{"formula": "hexagonal Ti₂AlC", "sg": "P6₃/mmc, hexagonal", "case": "bismuth-for-aluminum substitution", "xc": "PBEsol on r²SCAN geometries", "remark": "not checked against measurements", "solution energy (against bulk Bi and bulk Al) [eV]": -0.33}
{"formula": "H/Si(111) (H-capped everywhere but the reacting site)", "case": "band of the antisymmetric Si-H stretch of SiH3 bonded to Si (one mode per cell) at the reacting site after the step Si2H6(g) → Si2H5* + H* (at two neighbouring top atoms (bare Si and bare Si)), cell covering 1.2 square nanometres", "xc": "DFT (PBEsol)", "remark": "not checked against measurements; the product may have lower forms", "infrared intensity (per cell, field normal to the surface) [km/mol]": 0.1}